Calculated properties

formula  symmetry  system  theory  remark  result
2nd intermediate of Zr-O scission in ZrO2 wet etching (etchant H3PO4, water solvent, cluster model Zr(OH)3-OZr(OH)3)  -  4 further explicit waters, etchant at 1 mol/L, a path on which the metal first binds the new group; at this point: with the bond whole and a new group other than water on the metal  ωB97M-V/SMD//B3LYP-D4  -  Zr-O Wiberg bond order (bond to the leaving group) 0.25; intrinsic atomic orbital charge on the central Zr 1.76 e; intrinsic atomic orbital charge on the leaving O -0.71 e
Ru6 on F-terminated α-Al2O3(0001) (bridging F density 15.3 nm⁻²)  -  lowest total energy among the structures sampled, no cluster-surface reaction  HSE06+D3(BJ)//r2SCAN+rVV10  the same calculation in r2SCAN+rVV10 missed its lab check; the program warned about an electronic state  binding energy per atom against isolated adatoms (positive if bound) 2.32 eV; binding energy per atom against free atoms (positive if bound) 2.63 eV; energy to split into adsorbed clusters of 4 and 2 atoms 4.67 eV
IrSi (iridium monosilicide)  Pnma  phosphorus trapped by the silicon vacancy, P with 6 Ir and 2 Si neighbors, incl. vacancy formation, μ_P from PH3 with H2 released, μ_Si from pure Si  r2SCAN+rVV10 on rescaled r2SCAN geometries  not checked against measurements  solution energy (without zero-point energy) 0.16 eV; solution energy (with zero-point energy from r2SCAN) -0.02 eV
elementary step Al(CH3)3* → Al(CH3)2* + CH3* on Ru(0001) at an O precoverage of 9.8 nm⁻²  -  simulation cell of 1.02 nm² in the surface plane  rev-vdW-DF2  this method missed its lab check on clean surfaces' barriers; any barrier to entering the layer is left out; no saddle, as the path falls straight to the products; the top lies below the separated reactants or products  energy of the proposed path's top relative to the gas-phase reactant -1.51 eV
S on a Si site at the Si-terminated NiSi2(111)/O-terminated α-quartz SiO2(0001) coincidence interface  -  Γ = 1/0.88 atoms/nm², 7:4 interface supercell, twisted by 19.1°, SiO2 lattice strained 2.4% and 2.4%  DFT-r2SCAN  not checked against measurements; an idealized interface, with no sites tried inside the SiO2; the partner has distorted; the solute relaxes over 1 Å off that site  segregation energy from a substitutional site in bulk NiSi2 (negative if bound) (most stable site) -1.88 eV
wurtzite zinc monoxide  -  oxygen-site nitrogen, q = +1, S = 2/2, without phonon–carrier scattering, n_def = 1×10²⁰ cm⁻³  r2SCAN + T-matrix and Boltzmann transport  this method missed its lab check on dopants that give free carriers; the defect's scattering is probably a little low; leaves out scattering by the defect's spin or reorientation; sensitive to a small gap between the defect's levels  lattice thermal conductivity at 300 K (perpendicular to c) 32.2 W/(m K); lattice thermal conductivity at 300 K (along c) 38.2 W/(m K)
amorphous Ga-Zn mixed oxide with a molar Ga-to-Zn ratio of 1:1  -  O atom (bonded to 2 Ga and 1 Zn at 1.79 to 2.03 Å), defect-free, melt-quenched sample 3  LAK on r2SCAN geometries  such values missed their lab check; a learned potential made the glass  quadrupole coupling C_Q of ¹⁷O -4.06 MHz
tetragonal P42/nmc Hf0.5Zr0.5O2 with Sr and Nb substituting 6.25% and 12.5% of the cations, respectively  -  fully relaxed, single Hf13Zr13Nb4Sr2O64 SQS  r2SCAN+rVV10  the tetragonal cell is distorted, and is tetragonal only on average  density 7.657 g/cm³; effective polar phonon frequency 234 cm-1
beta-trisilicon tetranitride  P63/m  silicon-site boron paired with a nitrogen vacancy, N sublattice position coordinated by 3 Si atoms, mean separation 1.73 Å, total spin magnetization 0 μB (charge state 0), 1 μB (charge state -1)  DFT-r2SCAN  one charge is never the lowest (negative U); such barriers missed their lab check, and real ones can be far lower  Marcus capture barrier (electron capture at charge 0) 0.00 eV
CaF2 surface with (111) orientation  -  reaction Ca* + 2 F* + 2 SiBr4(g) → Ca vacancy + CaBr2(g) + 2 SiFBr3(g) at a top Ca atom (originally bonded to 7 F), lateral cell area of 1.52 nm²  ωB97M-V//r2SCAN+rVV10  r2SCAN+rVV10 missed its lab check on which materials etch  overall reaction energy per atom removed 4.84 eV
gaseous Zn(SH)2  -  name: bis(sulfanyl)zinc  G0W0@ωB97X-D3(BJ)//ωB97X-D3(BJ)  not checked against measurements  binding energy of occupied level 8 (counted from the highest, with levels of like energy grouped) 22.6 eV
Pbcn SnO2 (001) slab model (α-PbO2 prototype, 6 cation layers, no substrate)  -  orientation referred to a 4.7 Å × 5.7 Å × 5.2 Å cell, 2×1 periodic cell, after adsorption of 3 HF per 54 Å² on each face  r2SCAN+rVV10  not checked against measurements  change from the bulk in the spacing between cation layers 1 and 2 (counted from the surface, mean of both faces) 1.0 %; change from the bulk in the spacing between cation layers 2 and 3 (counted from the surface, mean of both faces) -0.1 %; change from the bulk in the spacing between cation layers 3 and 4 (counted from the surface, mean of both faces) 0.1 %
reaction Ni(dmap)2* + H* → Ni(dmap)* + Hdmap* on Ni/Si-terminated NiSi(111)  -  Hdmap: 1-dimethylamino-2-propanol, dmap: 1-dimethylamino-2-propoxide  optB88-vdW//rev-vdW-DF2  this method puts whole depositions too far uphill  reaction energy (each species adsorbed separately) 0.41 eV
bare Mo(110) surface  -  band of the W-F stretch of F bonded to Mo and W (2 modes per cell) at the reacting site before the step WF5* → WF4* + F* (earlier: WF6 dissociates at its bond to F), lateral cell size 1.1 nm²  r2SCAN+rVV10  such values missed their lab check in r2SCAN+rVV10  harmonic wavenumber (intensity-weighted mean) 508 cm-1
wurtzite GaN  P63mc  Cd on Ga's site next to S on N's site, charge +1, spin 1/2, about C1 symmetry, nucleus: Ga with 4 N at 1.94 Å, 1.94 Å from the atom with the most spin  r2SCAN on HSE06 geometries  the isotropic part lacks core polarization; in a test radical the isotropic part was over 25% off the all-electron value  isotropic ⁶⁹Ga hyperfine coupling a -70.4 MHz; axial ⁶⁹Ga hyperfine coupling b (A∥ = a + 2b) 1.70 MHz
alpha-quartz silicon(IV) oxide  -  silicon-site aluminum paired with a lithium interstitial, charge -1, spin 1/2, about C1 symmetry, nucleus: Si with 4 O at 1.63 to 1.70 Å and 1 Li at 2.62 Å, 2.65 Å from the atom with the most spin  PBEsol on HSE06 geometries  this charge is never the stable one  net spin on the atom (in its Voronoi cell) 0.178 electrons
gaseous Cr(CO)5(PF3)  -  name: pentacarbonyl(trifluorophosphine)chromium  binary-encounter-Bethe (BEB) theory on Hartree-Fock orbitals with an ωB97M-V threshold  not checked against measurements; its ionization threshold is unsure  total electron-impact ionization cross section at 70 eV 19.0 Å²; total electron-impact ionization cross section at 100 eV 20.1 Å²; total electron-impact ionization cross section at 200 eV 18.1 Å²; total electron-impact ionization cross section at 500 eV 11.7 Å²; total electron-impact ionization cross section at 1000 eV 7.41 Å²
reaction Al(N(CH3)2)3* → Al(N(CH3)2)2* + N(CH3)2* on Al/Ni-terminated NiAl(110) precovered with 2.4 Me-amd per nm²  -  1.64 nm² cell, Me-amd: N,N'-dimethylacetamidinate  harmonic transition-state theory on optB88-vdW//rev-vdW-DF2  the same calculation in rev-vdW-DF2 missed its lab check on clean surfaces' barriers; the saddle has no imaginary mode on a rigid slab; may be too fast, as any rise to the separated fragments isn't counted  log10 of the forward rate constant in s⁻¹ (200 °C) 2.3; log10 of the forward rate constant in s⁻¹ (300 °C) 4.2; log10 of the forward rate constant in s⁻¹ (400 °C) 5.5
aqueous oxidation of the Si-Si bond of Si(OH)3-SiH2CH3 (a cluster model of carbon-doped silicon) by HO2⁻  -  3 additional explicit water molecules, 1 M etchant, stepwise oxidation  PBE0-D3(BJ)/SMD//B3LYP-D4  this method missed its lab check; the change with temperature is unreliable  log10 of the Eyring rate per bond in s⁻¹ (80 °C, 1 mol/L of etchant) 5.7
atomic nitrogen adsorbed on the Ge(100)-(2×1) surface with one SH and one H per dimer, all SH groups on the same side of the dimer row  -  0.78/nm² coverage  RPBE-D3//r2SCAN+rVV10  not checked against measurements; at best metastable, as a reacted form is lower in r2SCAN+rVV10; a bond of the surface opens  adsorption energy (negative if bound) -3.46 eV; adsorption energy (against half a free N2 molecule) 1.60 eV
heavily arsenic-doped AlN (P63mc, 2.78% of the nitrogen replaced, 1.3×10²¹ dopant atoms/cm³)  -  periodic dopants in charge state q = 0, undoped lattice parameters from r2SCAN, w/o SOC  HSE06 on r2SCAN geometries  not checked against measurements; the valence band edge is ill-defined  theoretical mean energy of the lowest impurity band in the gap (above the valence band edge) 0.65 eV; theoretical bottom of the lowest impurity band in the gap (above the valence band edge) 0.59 eV; theoretical top of the lowest impurity band in the gap (above the valence band edge) 0.86 eV; filling of the lowest impurity band in the gap 100 %; share on As of the lowest impurity band in the gap 41 %; share on As's neighbors of the lowest impurity band in the gap 16 %
AlP (aluminum monophosphide)  F-43m  Cd substituting for Al at the P core of a 30° Shockley partial, Burgers vector 1/6⟨112⟩, line along ⟨110⟩, glide plane (111), core structure: glide set, with its core atoms paired along the line, one defect per 15.5 Å of line  DFT-r2SCAN  not checked against measurements  transition level above the bulk valence band (0/-1, in the bulk) 0.22 eV
yttrium aluminum nitride (YAl3N4)  Cm  aluminum-site cadmium, atomically ordered alloy, substitution at the 2a Wyckoff site, 4 neighbouring N atoms, average site–N distance 1.96 Å, atoms exchanged with the pure elements  DFT-HSE06  not checked against measurements  formation energy with Fermi level in mid gap 3.44 eV; most stable charge with Fermi level in mid gap -1 e; formation energy with Fermi level at valence band top (charge 0) 4.66 eV; formation energy with Fermi level at valence band top (charge -1) 5.30 eV
2H-molybdenum(IV) telluride  P63/mmc  molybdenum-site calcium  r2SCAN+rVV10 with HSE06 band edges  -  transition level above valence band (0/-1) 0.18 eV; transition level below conduction band (0/-1) 1.00 eV; transition level above valence band (-1/-2) 0.86 eV; transition level below conduction band (-1/-2) 0.33 eV